diffusion of the pair of substitutional S and a vacancy on Si sites along the coincidence interface of tetragonal MoSi2(110) with Ta-terminated WC-type TaN(0001) (matched at 4:9 surface cells, rotated by 0.1°, TaN strained by 2.8% and 2.5%) was studied in RPBE (remark: the same calculation in r2SCAN missed its lab check; an idealized interface), where its defect segregation energy, E_seg, from the MoSi2 bulk to the boundary (negative for attraction) equals -1.94 eV.